Calculated properties

Task: estimate the r2SCAN with HSE06 band edges result for a Ba vacancy defect in tetragonal BaIn2La2O7 in P4_2/mnm.
Answer: FWHM at 300 K of the luminescence from electron capture by a centre of charge -1 0.62 eV

Q: What does r2SCAN give for the (001) surface of perovskite gadolinium scandium oxide (terminated by 2 O, with O beneath)?
A: The surface relaxation Δz of the outer O atoms (relative to the slab center, outward positive) is -0.27 angstrom.

Q: What does HSE06 give for P on N's site next to interstitial Li in wurtzite GaN in P63mc?
A: The complex binding energy for P_{N}[0] + Li_{i}[+1] -> (P_{N}–Li_{i})[+1] (energy released on pairing) is 0.25 eV.

Q: What does r2SCAN give for the (001) surface of DyCoSn in Pnma (ending in Dy over Sn)?
A: The surface formation energy is 1.57 J m-2.

Task: estimate the r2SCAN with HSE06 band edges result for a substitutional Cl impurity at the O site in monoclinic Ge2HfO6 in C2/c (at (0.13, 0.49, 0.95), Wyckoff 8f, defect E_form minimized over allowed chemical potentials).
Answer: defect formation energy of the +1 charge state for E_F at the valence band edge -2.46 eV, defect formation energy of the 0 charge state for E_F at the valence band edge 1.82 eV and defect formation energy of the -1 charge state for E_F at the valence band edge 5.67 eV

Task: estimate the r2SCAN result for a neutral O vacancy in LaYO3 in Ibca (site 16f at 0.13 0.1 0.85, O-rich).
Answer: formation enthalpy 6.78 eV

Task: estimate the r2SCAN result for the (11-20) surface of rhombohedral BEuN2 in R-3c (N-terminated, with 2 Eu beneath).
Answer: on-site magnetic moment μ of the outermost Eu atoms 6.30 μ_B

Task: estimate the HSE06 result for the (110) surface of monoclinic LaO12Y7 in C2/c (YO2-terminated, with Y2O2, YO2 and O beneath, from the bulk band edges).
Answer: ionization potential 5.75 eV

Task: estimate the r2SCAN result for the (221) surface of orthorhombic ordered Sr0.75Ca0.25O in Cmmm (SrCaO2-terminated, with Sr2O2 beneath, from the bulk band edges).
Answer: ionization potential 4.07 eV

Task: estimate the r2SCAN+U result for a random alloy of GdTi0.75Cr0.25O3 in Pnma.
Answer: average Ti–O nearest-neighbor distance 2.05 angstrom and average Cr–O nearest-neighbor distance 2.01 angstrom

Task: estimate the DD-RSH-CAM result for an O vacancy defect in rhombohedral B2MgO6Sn in R-3 (remark: further charges may be stable).
Answer: (+2/0) defect level above the top of the valence band 4.29 eV and (+2/0) defect level below the bottom of the conduction band 3.56 eV

Task: estimate the r2SCAN with HSE06 band edges result for a Ta vacancy defect in tetragonal Sr2GaTaO6 (strontium gallium tantalate) in I4/m (growth conditions giving the lowest defect formation energy).
Answer: defect formation energy of the +3 charge state for E_F at the valence band edge 2.06 eV, defect formation energy of the +2 charge state for E_F at the valence band edge 3.18 eV, defect formation energy of the 0 charge state for E_F at the valence band edge 6.47 eV, defect formation energy of the -1 charge state for E_F at the valence band edge 8.17 eV, defect formation energy of the -2 charge state for E_F at the valence band edge 10.21 eV and defect formation energy of the -3 charge state for E_F at the valence band edge 12.53 eV